First-principles data

hexagonal La2O3 (P-3m1), F on O's site next to N on O's site, charge 0, on the O site with 6 La at 2.73 Å and the O site with 4 La at 2.37 to 2.45 Å; DFT (r2SCAN) (remark: such values missed their lab check, which had only other elements); initial-state La 3d core-level binding-energy shift relative to the perfect crystal, averaged over 2 atoms 2.1 Å from the defect center: -0.23 eV; La 3d binding energy shift relative to defect-free bulk in the initial-state approximation (single atom 2.9 Å from the defect centre): 0.13 eV; initial-state La 3d BE shift vs. pristine bulk (one atom at 3.5 Å from the defect center, lower-valued of 2 distinct environments there): -0.25 eV; La 3d BE shift vs. defect-free bulk in the initial-state approximation (single atom 3.5 Å from the defect centre, higher-valued of 2 environments at this distance): 0.03 eV; La 3d binding energy shift relative to defect-free bulk in the initial-state approximation (single atom 3.7 Å from the defect centre): -0.16 eV; initial-state La 3d core-level binding-energy shift relative to the perfect crystal, averaged over 2 atoms 4.0 Å from the defect center: 0.07 eV